Simulation summary

According to PET-OMat-S (machine-learned potential), MoW2TaP4 (space group Amm2, orthorhombic) has a K0 of 213 GPa.

At the SevenNet-l3i5 (machine-learned potential) level, MgZn3SnO6 (space group R3m) shows a K0 of 129 GPa.

According to MACE-MPA-0 (machine-learned potential), Ta2Au2P3Cl3 (space group Amm2, orthorhombic) has a K0 of 58 GPa.

At the MACE-MPA-0 (machine-learned potential) level, Th2SbO2I (space group P4mm) shows a K0 of 118 GPa.

At the PBEsol level, Al2RhRu (space group Fm-3m, cubic) shows a K0 of 219 GPa.

According to PBEsol, ordered Ga0.5Al0.5P (space group P3m1, trigonal) (on the lattice of GaAlAs2) has a K0 of 49 GPa.

At the PET-OMat-S (machine-learned potential) level, AgCd (space group Pm-3m) shows a K0 of 71 GPa.

According to GFN1-xTB (tight binding), HgPb3Se4 (space group R-3m, rhombohedral) (remark: doubtful: the cell is unstable against strain in DFT) has a K0 of 88 GPa.